Calculated properties

We ran transition-state theory on r²SCAN+rVV10 on a single Co adatom on the Al_0.75Ru_0.25 top layer of Al(111) (remark: not checked against measurements; a lower site may have been missed; the adatom is metastable, as it's lower once it enters or rearranges the surface; functionals disagree on its spin; the added element's arrangement is assumed; the prefactor is assumed, and may be tenfold off; only a scale, as the barrier is under 3 kT) and found that its rate per path of exchange with a surface atom (100 °C) is 5.7e+11 s⁻¹, its rate per path of exchange with a surface atom (250 °C) is 1.7e+12 s⁻¹ and its rate per path of exchange with a surface atom (400 °C) is 3.3e+12 s⁻¹.